Calculated properties

[DFT-r2SCAN] NbRuGe (Pnma): magnetization M = 0.00 Bohr magnetons per atom
[the learned potential PET-MAD, at its own relaxed structure and not DFT's] Rb3ZnF5 (P-43m): MLIP equilibrium volume V0 = 21.63 Å^3/atom, formation energy ΔEf predicted by a machine-learned interatomic potential (MLIP) for its own relaxed structure = -2.800 eV atom⁻¹, energy above hull after MLIP-only relaxation = 78 meV atom⁻¹